Simulation summary

According to LAK on r2SCAN geometries, an O atom (bonded to 3 Ga; 3.68 Å from the defect) at an O vacancy holding two H (charge 0; as two H on metals; the missing O was bonded to 1 In, 1 Ga and 2 Zn; nearest metals Zn at 1.9 Å, Zn at 2.0 Å, In at 2.2 Å, Ga at 2.3 Å and Ga at 3.6 Å) in amorphous In-Ga-Zn-O (In:Ga:Zn = 1:4:1) (remark: such values missed their lab check; a learned potential made the glass; includes a lasting rearrangement of the glass) has a C_Q(¹⁷O) of 3.22 MHz.

According to HSE06 on r2SCAN geometries, an O atom (bonded to 2 Ga and 1 Zn at 1.83 to 1.90 Å) in a-GaZnO (Ga:Zn = 2:1) (non-defective cell, melt-quench realization 4) (remark: such values missed their lab check; a learned potential made the glass) has a C_Q(¹⁷O) of 5.09 MHz.

At the r²SCAN level, an O atom (bonded to 4 In; 3.46 Å from the defect) at interstitial H (charge -1; as a hydroxyl; nearest metals Zn at 2.4 Å, In at 2.5 Å, Zn at 2.7 Å, In at 2.8 Å and In at 3.0 Å) in amorphous In-Ga-Zn oxide (In:Ga:Zn = 4:1:1) (remark: such values missed their lab check; a learned potential made the glass; it may ionize in a larger cell; metals trap two of the electrons, and in HSE06 such forms are almost never as stable as charge +1; the sign means little, as η is near 1) shows a C_Q(¹⁷O) of -1.82 MHz and an asymmetry η<sub>Q</sub> of the quadrupole coupling tensor of 0.95.

According to LAK on r2SCAN geometries, an O atom (bonded to 1 In and 2 Ga; 1.87 Å from the defect) at interstitial H (charge -1; as a hydroxyl; nearest metals Ga at 2.3 Å, Ga at 2.6 Å, In at 2.7 Å, Ga at 2.8 Å and Ga at 3.1 Å) in a-InGaO (In:Ga = 1:5) (remark: such values missed their lab check; a learned potential made the glass; metals trap two of the electrons, and in HSE06 such forms are almost never as stable as charge +1) has a C_Q(¹⁷O) of 3.39 MHz.

At the LAK on r2SCAN geometries level, an O atom (bonded to 4 Zn; 3.97 Å from the defect) at interstitial H (charge +1; as a hydroxyl; nearest metals Zn at 2.3 Å, Zn at 2.4 Å, Zn at 2.5 Å, Zn at 2.8 Å and In at 3.3 Å) in a-InZnO (In:Zn = 1:3) (remark: such values missed their lab check; a learned potential made the glass; includes a lasting rearrangement of the glass) shows a C_Q(¹⁷O) of 2.32 MHz.

According to HSE06 on r2SCAN geometries, an O atom (bonded to 2 In and 2 Zn at 1.98 to 2.36 Å) in a-InZnO (In:Zn = 1:2) (non-defective cell, melt-quench realization 7) (remark: such values missed their lab check; a learned potential made the glass) has a C_Q(¹⁷O) of 3.00 MHz.

At the r²SCAN level, an O atom (neighbours Zn at 1.87 Å (which has 4 O), Ga at 1.91 Å (3 O), Zn at 2.00 Å (4 O), Zn at 2.14 Å (5 O); 2.58 Å from the defect) at an O vacancy holding one H (charge -1; as H on metal; the missing O was bonded to 1 Ga and 3 Zn; nearest metals Zn at 1.7 Å, Ga at 1.9 Å, Zn at 1.9 Å, Zn at 2.0 Å and Zn at 3.5 Å) in a-GaZnO (Ga:Zn = 1:2) (remark: such values missed their lab check; a learned potential made the glass; it may ionize in a larger cell; metals trap two of the electrons, and in HSE06 such forms are almost never as stable as charge +1) shows a C_Q(¹⁷O) of -3.19 MHz and an asymmetry η<sub>Q</sub> of the quadrupole coupling tensor of 0.81.

According to LAK on r2SCAN geometries, an O atom (bonded to 1 In, 2 Ga and 1 Zn; to 2 In, 1 Ga and 1 Zn without the defect; 2.36 Å from the defect) at an O vacancy with one H 3.9 Å away (charge -1; as H on metal; the missing O was bonded to 1 In and 2 Ga; the metals nearest to the vacant site are In at 1.4 Å, Ga at 1.7 Å, Zn at 2.2 Å, Ga at 2.8 Å and Zn at 3.6 Å) in amorphous In-Ga-Zn-O (In:Ga:Zn = 1:2:1) (remark: such values missed their lab check; a learned potential made the glass; metals trap two of the electrons, and in HSE06 such forms are almost never as stable as charge +1; the sign means little, as η is near 1) has a C_Q(¹⁷O) of -4.18 MHz.

According to r²SCAN, an O atom (bonded to 3 In and 1 Ga at 1.86 to 2.41 Å) in a-InGaO (In:Ga = 2:1) (non-defective cell, melt-quench realization 4) (remark: such values missed their lab check; a learned potential made the glass) has a C_Q(¹⁷O) of 2.99 MHz and an asymmetry η<sub>Q</sub> of the quadrupole coupling tensor of 0.46.

At the HSE06 on r2SCAN geometries level, an O atom (bonded to 3 Ga; 3.53 Å from the defect) at an O vacancy (charge 0; the missing O was bonded to 3 Ga; nearest metals Ga at 1.2 Å, Ga at 1.7 Å, Ga at 2.6 Å, Ga at 3.1 Å and Ga at 3.1 Å) in a-GaZnO (Ga:Zn = 5:1) (remark: such values missed their lab check; a learned potential made the glass; includes a lasting rearrangement of the glass) shows a C_Q(¹⁷O) of 5.60 MHz.

At the LAK on r2SCAN geometries level, an O atom (bonded to 2 In and 1 Ga; 2.84 Å from the defect) at an O vacancy (charge +2; the missing O was bonded to 2 In and 1 Ga; nearest metals In at 1.9 Å, In at 2.3 Å, Ga at 2.6 Å, Ga at 3.1 Å and In at 3.2 Å) in amorphous In-Ga oxide (In:Ga = 1:1) (remark: such values missed their lab check; a learned potential made the glass) shows a C_Q(¹⁷O) of 3.70 MHz.

At the LAK on r2SCAN geometries level, an O atom (bonded to 2 In and 2 Ga; 3.17 Å from the defect) at an O vacancy (charge 0; the missing O was bonded to 3 Ga; nearest metals Ga at 1.6 Å, Ga at 1.7 Å, Ga at 2.3 Å, Ga at 2.9 Å and Ga at 3.1 Å) in amorphous In-Ga oxide (In:Ga = 1:2) (remark: such values missed their lab check; a learned potential made the glass) shows a C_Q(¹⁷O) of 1.97 MHz.

According to r²SCAN, an O atom (bonded to 4 Zn; 3.09 Å from the defect) at interstitial H (charge -1; as a hydroxyl; nearest metals Zn at 2.2 Å, Zn at 2.4 Å, Zn at 2.4 Å, Zn at 2.4 Å and Zn at 2.8 Å) in a-GaZnO (Ga:Zn = 1:5) (remark: such values missed their lab check; a learned potential made the glass; it may ionize in a larger cell; metals trap two of the electrons, and in HSE06 such forms are almost never as stable as charge +1; includes a lasting rearrangement of the glass) has a C_Q(¹⁷O) of 1.02 MHz and an asymmetry η<sub>Q</sub> of the quadrupole coupling tensor of 0.64.

At the r²SCAN level, an O atom (bonded to 2 In, 1 Ga and 1 Zn at 1.88 to 2.51 Å) in amorphous In-Ga-Zn-O (In:Ga:Zn = 2:3:1) (non-defective cell, melt-quench realization 4) (remark: such values missed their lab check; a learned potential made the glass) shows a C_Q(¹⁷O) of -4.68 MHz and an asymmetry η<sub>Q</sub> of the quadrupole coupling tensor of 0.52.

At the r²SCAN level, an O atom (bonded to 1 In, 1 Ga and 1 Zn; to 1 In, 1 Ga and 2 Zn without the defect; 3.20 Å from the defect) at an O vacancy with one H 3.7 Å away (charge -1; as H on metal; the missing O was bonded to 1 In, 1 Ga and 2 Zn; the metals nearest to the vacant site are Zn at 1.6 Å, In at 2.0 Å, In at 2.2 Å, Zn at 2.3 Å and Ga at 3.0 Å) in amorphous In-Ga-Zn-O (In:Ga:Zn = 4:2:3) (remark: such values missed their lab check; a learned potential made the glass; it may ionize in a larger cell; metals trap two of the electrons, and in HSE06 such forms are almost never as stable as charge +1) shows a C_Q(¹⁷O) of 3.29 MHz and an asymmetry η<sub>Q</sub> of the quadrupole coupling tensor of 0.57.

At the r²SCAN level, an O atom (bonded to 2 In and 1 Ga; 3.97 Å from the defect) at interstitial H (charge +1; as a hydroxyl; nearest metals Ga at 2.2 Å, Ga at 2.4 Å, Zn at 2.5 Å, In at 3.0 Å and In at 3.0 Å) in amorphous In-Ga-Zn-O (In:Ga:Zn = 3:2:1) (remark: such values missed their lab check; a learned potential made the glass) shows a C_Q(¹⁷O) of 5.13 MHz and an asymmetry η<sub>Q</sub> of the quadrupole coupling tensor of 0.37.

According to r²SCAN, an O atom (bonded to 2 In and 2 Zn at 1.99 to 2.18 Å) in amorphous In-Ga-Zn-O (In:Ga:Zn = 3:1:1) (non-defective cell, melt-quench realization 6) (remark: such values missed their lab check; a learned potential made the glass) has a C_Q(¹⁷O) of -1.95 MHz and an asymmetry η<sub>Q</sub> of the quadrupole coupling tensor of 0.70.

At the r²SCAN level, an O atom (bonded to 2 Ga and 1 Zn; 3.67 Å from the defect) at interstitial H (charge +1; as a hydroxyl; nearest metals Ga at 2.4 Å, Zn at 2.5 Å, Ga at 2.6 Å, Zn at 3.1 Å and Zn at 3.1 Å) in a-GaZnO (Ga:Zn = 1:1) (remark: such values missed their lab check; a learned potential made the glass; includes a lasting rearrangement of the glass) shows a C_Q(¹⁷O) of 5.61 MHz and an asymmetry η<sub>Q</sub> of the quadrupole coupling tensor of 0.42.

According to r²SCAN, an O atom (bonded to 3 Ga; 2.56 Å from the defect) at an O vacancy holding one H (charge +1; as H on metal; the missing O was bonded to 3 Ga; nearest metals Ga at 1.9 Å, Ga at 2.0 Å, Ga at 2.4 Å, Ga at 2.8 Å and Ga at 3.6 Å) in amorphous form of Ga<sub>2</sub>O<sub>3</sub> (remark: such values missed their lab check; a learned potential made the glass) has a C_Q(¹⁷O) of 6.44 MHz and an asymmetry η<sub>Q</sub> of the quadrupole coupling tensor of 0.28.

According to LAK on r2SCAN geometries, an O atom (bonded to 3 In and 1 Zn; 3.34 Å from the defect) at an O vacancy holding two H (charge +2; as one H on metal and a hydroxyl; the missing O was bonded to 4 In; nearest metals In at 2.1 Å, In at 2.3 Å, In at 2.3 Å, In at 2.7 Å and Zn at 3.7 Å) in amorphous In-Zn oxide (In:Zn = 2:1) (remark: such values missed their lab check; a learned potential made the glass) has a C_Q(¹⁷O) of 3.08 MHz.

According to r²SCAN, an O atom (bonded to 3 In; 3.21 Å from the defect) at an O vacancy with one H 3.3 Å away (charge -1; as H on metal; the missing O was bonded to 3 In; the metals nearest to the vacant site are In at 1.4 Å, In at 1.9 Å, In at 2.3 Å, In at 3.1 Å and In at 3.8 Å) in amorphous form of In<sub>2</sub>O<sub>3</sub> (remark: such values missed their lab check; a learned potential made the glass; metals trap two of the electrons, and in HSE06 such forms are almost never as stable as charge +1) has a C_Q(¹⁷O) of 4.62 MHz and an asymmetry η<sub>Q</sub> of the quadrupole coupling tensor of 0.79.

According to r²SCAN, an O atom (neighbours Zn at 1.91 Å (which has 3 O), Ga at 1.92 Å (4 O), In at 2.22 Å (6 O), Zn at 2.30 Å (3 O); 2.72 Å from the defect) at an O vacancy holding one H (charge -1; as H on metal; the missing O was bonded to 1 In and 3 Zn; nearest metals Zn at 1.7 Å, In at 1.8 Å, Zn at 2.2 Å, Zn at 2.5 Å and Zn at 3.5 Å) in amorphous In-Ga-Zn-O (In:Ga:Zn = 1:1:2) (remark: such values missed their lab check; a learned potential made the glass; it may ionize in a larger cell; metals trap two of the electrons, and in HSE06 such forms are almost never as stable as charge +1) has a C_Q(¹⁷O) of 3.38 MHz and an asymmetry η<sub>Q</sub> of the quadrupole coupling tensor of 0.38.

At the HSE06 on r2SCAN geometries level, an O atom (bonded to 4 In at 2.15 to 2.22 Å) in a-InGaO (In:Ga = 3:1) (non-defective cell, melt-quench realization 5) (remark: such values missed their lab check; a learned potential made the glass) shows a C_Q(¹⁷O) of -1.89 MHz.

According to HSE06 on r2SCAN geometries, an O atom (bonded to 3 In and 1 Zn; 3.84 Å from the defect) at an O vacancy holding one H (charge -1; as H on metal; the missing O was bonded to 4 In; nearest metals In at 1.9 Å, In at 2.0 Å, In at 2.3 Å, In at 2.9 Å and Zn at 3.7 Å) in a-InZnO (In:Zn = 5:1) (remark: such values missed their lab check; a learned potential made the glass; it may ionize in a larger cell; metals trap two of the electrons, and in HSE06 such forms are almost never as stable as charge +1) has a C_Q(¹⁷O) of -1.60 MHz.